Compound  Symmetry  Functional  Result
LaMg5  Cmmm  DFT-r2SCAN  CIELAB lightness 87; CIELAB a* 0.00; yellowness (b*) 4; CIELAB chroma C* 4
In(IO3)2(OH)·H2O  P-1  r2SCAN+rVV10  electron effective mass at 12° from the c axis 0.61 m₀; effective mass mn* for electrons 23° away from [110] 1.4 m₀; effective mass mn* for electrons 7° away from [1−10] 7.9 m₀